Calculations on the gas-phase ion-pair formation e⁻ + SiMe3(NMe2) → SiMe2(NMe2)⁺ + CH3⁻ + e⁻ with B2GP-PLYP-D3(BJ)//ωB97X-D3(BJ) (remark: not checked against measurements) yield a minimum energy thermochemically required for the reaction at 0 K of 9.18 eV.

With r²SCAN+rVV10, we obtain for the etch step *Al + *NH2 + HCl(g) → *Al-Cl + NH3(g) (HCl turning NH2 into NH3) on AlN(0001) with 0.75 ML NH2 and 0.25 ML NH3 on the top-layer Al sites (1.00 nm² cell) (remark: not checked against measurements; a better way to the gas may need less; a higher saddle may lie on the way; a lower path may exist; other bonds change too; the polar slab has an unscreened field; the saddle covers only a later part of the step; the saddle may be that of another motion) an overall activation barrier including desorption (largest uphill energy difference from any state to a later one) of 2.15 eV.

Calculations on an O atom (bonded to 1 In, 1 Ga and 2 Zn; 3.91 Å from the defect) at interstitial H (charge -1; as H on metal; nearest metals Ga at 1.6 Å, Ga at 2.6 Å, In at 2.7 Å, Zn at 2.9 Å and Ga at 3.0 Å) in amorphous form of InGaZnO4 with LAK on r²SCAN geometries (remark: such values missed their lab check; a learned potential made the glass; usually not the lowest form at this charge) yield a C_Q (e²qQ/h) of ¹⁷O of -2.14 MHz.

With DFT-HSE06, we obtain for Zn substituting for La in A-La2O3 (net spin 2 μB at charge +1 and 1 μB at charge 0) (remark: the same atoms are lower as another defect; the host itself traps this carrier about as well) an E(+/0) - E_VBM of 0.64 eV and an E_CBM - E(+/0) of 4.60 eV.

Calculations on the reaction [C5H7O2]* + Ru(tmm)(CO)3 → [C5H7O2]Ru(tmm)(CO)2* + CO (Ru(tmm)(CO)3 = tricarbonyl(trimethylenemethane)ruthenium) at a full inhibitor layer of acetylacetone (enol) (bound by Hacac + NH2* → C5H7O2* + NH3; 3.4 per nm²), less one molecule per cell, on amorphous Si3N4 surface with 4.3 NH2 nm⁻² and 4.3 NH nm⁻² (1.16 nm² cell) with HSE06-D3(BJ)//r²SCAN+rVV10 (remark: not checked against measurements; its edge-sharing tetrahedra may be unusually reactive; one patch of a glass that a learned potential made; the slab has a lower form) yield an E(adsorbed products) − E(separated reactants) of 0.57 eV and an overall energy change of reaction from isolated reactants to isolated products of 0.76 eV.

With DFT-PBEsol, we obtain for antipolar orthorhombic HfO2 (Pbca) with 6.25% of the cations replaced by Ta and 3.12% of the anions by N (stress-free, one quasi-random Hf30Ta2O62N2 cell) (remark: not checked against measurements) a computed energy gap (counting any defect levels) of 3.5 eV.

Calculations on the reaction H2* → 2 H* on Si-terminated tetragonal MoSi2(112) precovered with 14.5 O per nm² (1.24 nm² cell) with r²SCAN+rVV10//rev-vdW-DF2 (remark: the same calculation in rev-vdW-DF2 missed its lab check on clean surfaces' barriers; the layer has a lower arrangement that the search missed; the surface itself rearranges; may include a further rebuilding of the surface; it binds differently on the clean surface) yield a transition-state energy relative to that on the clean surface, both referenced to the gas phase of 0.48 eV.

Calculations on the gas-phase protolysis NbCl5 + N2H4 → Nb(NH2NH)Cl4 + HCl with r²SCAN-D4//ωB97X-D3(BJ) (remark: the same calculation in ωB97M-V missed its lab check on activation energies) yield an enthalpy change at 298 K from the separated reactants to the singlet activated complex of step 2 of 2 of -37.2 kJ mol⁻¹.

With transition-state theory on optB88-vdW//r²SCAN+rVV10, we obtain for bis(ethylbenzene)molybdenum adsorbed on a full inhibitor layer of pyridine (bound by pyridine → C5H4N* + ½ H2; 4.5 per nm²), less one molecule per cell, on clean (100)-oriented TiN surface (1.78 nm² cell, gas at 10 Pa) (remark: not checked against measurements; a structure isn't fully relaxed; with estimated vibrations) a log10 of the equilibrium site occupancy (fraction of sites) by the intact molecule at 250 °C, neglecting reactions of -6.8.

Calculations on an O atom (bonded to 1 In and 2 Ga at 1.87 to 2.14 Å) in a-InGaZnO (In:Ga:Zn = 2:2:1) (defect-free, quenched sample 7) with HSE06 on r²SCAN geometries (remark: such values missed their lab check; a learned potential made the glass) yield a C_Q (e²qQ/h) of ¹⁷O of 5.28 MHz.

Calculations on the reaction Si-N + H2S → Si-SH + H-N of one molecule with one Si-N bond in hydrogenated amorphous SiCN with 39 atomic percent hydrogen (simulated as Si36N22C28H54) (at one 1.77 Å bond picked for a low transition state, with the attacked Si bonded to 2 N and 2 C, and the leaving N to 1 H and 2 Si at angles of 116° and 118° to the bond) with rev-vdW-DF2 on r²SCAN+rVV10 geometries (remark: barely checked against measurements; the glass is a bond-switching model; probably about 0.2 eV too low, to judge by coupled cluster on molecules; the highest of 2 saddles; the attacked bond doesn't fully break; a higher saddle may lie on the way) yield a saddle-point energy (isolated molecule + pristine glass taken as zero) of 0.11 eV and a barrier height from the molecule's lowest-energy configuration adjacent to the bond of 0.54 eV.

With rev-vdW-DF2//r²SCAN+rVV10, we obtain for the reaction RuO4 → RuO3* + O* (opening one of the surface's Si-O bonds) on dried amorphous SiO2, with strained, exposed Si and 1.4 free OH per nm² (1.45 nm² cell) (remark: r2SCAN+rVV10 missed its lab check on barriers; a higher saddle may lie on the way; an unconfirmed saddle; one patch of a glass that a learned potential made; the slab has a lower form) a surface reaction barrier starting from the adsorbed state of 0.69 eV and a transition-state energy relative to the separated reactants of 0.05 eV.

With r²SCAN+rVV10//rev-vdW-DF2, we obtain for the reaction BO* → B* + O* on Si-terminated PtSi(011) (axes b < a < c) (remark: the same calculation in rev-vdW-DF2 missed its lab check) a reaction barrier measured from the adsorbed reactant of 2.69 eV.

Calculations on an In atom (neighbours O at 2.04, 2.09, 2.09 and 2.12 Å; nearest metal Zn at 3.02 Å; 2.4 Å from the defect) at an O vacancy (charge +2; the missing O was bonded to 2 In and 2 Zn; nearest metals Zn at 2.0 Å, Zn at 2.4 Å, In at 2.4 Å, In at 2.7 Å and Zn at 3.0 Å) in a-InGaZnO (In:Ga:Zn = 5:1:6) with HSE06 ΔSCF on r²SCAN geometries (remark: not checked against measurements; a learned potential made the glass; without the cell's charged background, about 0.2 eV higher per unit of positive charge) yield an In 3d core-level binding energy shift relative to the In average in the defect-free film of 0.58 eV.

With HISS, we obtain for a near-interface Ga dangling bond backed by three N, Al2O3 on Al0.25Ga0.75N(0001) (0.9 Å into the Al0.25Ga0.75N from interface 1, the Ga face, (0001), of Al0.25Ga0.75N against Al2O3, total charge 0, reaction: Ga-H + H2O → Ga-OH + H2) (remark: one path at one site in one model; the products have a lower arrangement; not checked against measurements) an energy of the final configuration relative to an isolated uncharged passivated centre and one H2O molecule in vacuum of 0.58 eV.

With optB88-vdW//rev-vdW-DF2, we obtain for the surface reaction SiClI* → SiI* + Cl* on the Si-terminated IrSi(011) surface (axes b < a < c) (remark: not checked against measurements; an adsorbate has partly split) a reaction energy with each species adsorbed separately of 0.02 eV.